{"formula": "BiScIn2S6", "sg": "P21/m", "xc": "r²SCAN+rVV10 shifted to the HSE06 gap", "refractive index at long wavelengths": 2.70, "electronic permittivity": 7.30, "refractive index at 589 nm": 2.96, "birefringence at long wavelengths": 0.130, "birefringence at 589 nm": 0.164, "onset of direct absorption at 1 per μm [eV]": 2.75}
{"formula": "Rb3Ba2NpS6", "sg": "No. 12", "xc": "r²SCAN+rVV10 shifted to the HSE06 gap", "refractive index at long wavelengths": 2.11, "electronic permittivity": 4.47, "refractive index at 589 nm": 2.29, "birefringence at long wavelengths": 0.094, "birefringence at 589 nm": 0.116, "onset of direct absorption at 1 per μm [eV]": 2.33}
{"formula": "Pm5Sm3N8", "sg": "R-3m", "xc": "r²SCAN shifted to the HSE06 gap", "refractive index at long wavelengths": 3.68, "electronic permittivity": 13.6, "refractive index at 589 nm": 2.72, "birefringence at long wavelengths": 0.001, "birefringence at 589 nm": 0.001, "onset of direct absorption at 1 per μm [eV]": 0.71}
{"formula": "Na2MnCrF7", "sg": "No. 152", "xc": "r²SCAN+U shifted to the HSE06 gap", "refractive index at long wavelengths": 1.46, "electronic permittivity": 2.14, "refractive index at 589 nm": 1.48, "birefringence at long wavelengths": 0.006, "birefringence at 589 nm": 0.007, "Abbe number": 46}
{"formula": "C8H9NO4S", "sg": "No. 2", "xc": "r²SCAN+rVV10 shifted to the HSE06 gap", "refractive index at long wavelengths": 1.73, "electronic permittivity": 3.01, "refractive index at 589 nm": 1.78, "birefringence at long wavelengths": 0.357, "birefringence at 589 nm": 0.403, "Abbe number": 20}
{"formula": "(N2H6)Cl2", "sg": "No. 205", "xc": "r²SCAN+rVV10 shifted to the HSE06 gap", "refractive index at long wavelengths": 1.60, "electronic permittivity": 2.55, "refractive index at 589 nm": 1.61, "Abbe number": 53, "onset of direct absorption at 1 per μm [eV]": 7.15, "calculated onset above band gap [eV]": 0.27}
{"formula": "LaAmZr2O7", "sg": "Imma", "xc": "r²SCAN shifted to the HSE06 gap", "refractive index at long wavelengths": 1.99, "electronic permittivity": 3.98, "refractive index at 589 nm": 2.03, "birefringence at long wavelengths": 0.035, "birefringence at 589 nm": 0.048, "Abbe number": 37}
{"formula": "C4H14O6P2Sn", "sg": "No. 14", "xc": "r²SCAN+rVV10 shifted to the HSE06 gap", "refractive index at long wavelengths": 1.61, "electronic permittivity": 2.59, "refractive index at 589 nm": 1.62, "birefringence at long wavelengths": 0.050, "birefringence at 589 nm": 0.053, "Abbe number": 57}
{"formula": "Gd2H2I3Cl", "sg": "No. 156", "xc": "r²SCAN+rVV10 shifted to the HSE06 gap", "refractive index at long wavelengths": 2.16, "electronic permittivity": 4.65, "refractive index at 589 nm": 2.22, "birefringence at long wavelengths": 0.039, "birefringence at 589 nm": 0.047, "Abbe number": 25}
{"formula": "C11H12N2O2", "sg": "P-1", "xc": "r²SCAN+rVV10 shifted to the HSE06 gap", "refractive index at long wavelengths": 1.76, "electronic permittivity": 3.10, "refractive index at 589 nm": 1.81, "birefringence at long wavelengths": 0.366, "birefringence at 589 nm": 0.418, "Abbe number": 23}
{"formula": "FrRb2Au3Sb2", "sg": "No. 166", "xc": "r²SCAN+rVV10 shifted to the HSE06 gap", "refractive index at long wavelengths": 2.95, "electronic permittivity": 8.68, "refractive index at 589 nm": 4.03, "birefringence at long wavelengths": 0.030, "birefringence at 589 nm": 0.028, "onset of direct absorption at 1 per μm [eV]": 1.74}
{"formula": "C19H15ClN4O", "sg": "Cc", "xc": "r²SCAN+rVV10 shifted to the HSE06 gap", "refractive index at long wavelengths": 1.86, "electronic permittivity": 3.47, "refractive index at 589 nm": 1.95, "birefringence at long wavelengths": 0.208, "birefringence at 589 nm": 0.252, "Abbe number": 12}
{"formula": "CsSbCl4", "sg": "C2/m", "xc": "r²SCAN+rVV10 shifted to the HSE06 gap", "refractive index at long wavelengths": 1.94, "electronic permittivity": 3.75, "refractive index at 589 nm": 2.00, "birefringence at long wavelengths": 0.136, "birefringence at 589 nm": 0.159, "Abbe number": 21}
{"formula": "MgMn2S4", "sg": "No. 141", "xc": "r²SCAN shifted to the HSE06 gap", "refractive index at long wavelengths": 2.94, "electronic permittivity": 8.65, "refractive index at 589 nm": 2.63, "birefringence at long wavelengths": 0.259, "birefringence at 589 nm": 1.233, "onset of direct absorption at 1 per μm [eV]": 1.20}
{"formula": "PbCd2F8", "sg": "No. 121", "xc": "r²SCAN shifted to the HSE06 gap", "refractive index at long wavelengths": 1.64, "electronic permittivity": 2.70, "refractive index at 589 nm": 1.67, "birefringence at long wavelengths": 0.005, "birefringence at 589 nm": 0.004, "Abbe number": 29}
{"formula": "KTlCdCl6", "sg": "No. 149", "xc": "r²SCAN+rVV10 shifted to the HSE06 gap", "refractive index at long wavelengths": 1.79, "electronic permittivity": 3.19, "refractive index at 589 nm": 1.83, "birefringence at long wavelengths": 0.017, "birefringence at 589 nm": 0.021, "Abbe number": 23}